{"compound": "mercuric fluoride", "space_group": "P-3m1, trigonal", "system": "(0001) facet", "method": "rev-vdW-DF2", "surface energy [J/m²]": 0.13}